According to DFT (PBEsol), the (100) surface plane of GaCa (Cmcm) (film thickness 5.9 Å) has a specific surface energy of 0.77 J/m².